Calculated properties

Calculations on Co$_2$HfSi$_2$ (I4/mmm) with r2SCAN with the RPA's correction yield a RPA-corrected average energy of a set of vacancies of 1.78 eV. With r2SCAN+rVV10 with the RPA's correction, we obtain for AlIrSr$_2$ (R3m) a RPA-corrected average energy of a set of vacancies of 1.48 eV. With r2SCAN with the RPA's correction, we obtain for CrB-type scandium monosilicide a RPA-corrected average energy of a set of vacancies of 2.11 eV. With r2SCAN with the RPA's correction, we obtain for ZrNi$_2$Si (P6$_3$/mmc) a RPA-corrected average energy of a set of vacancies of 1.99 eV.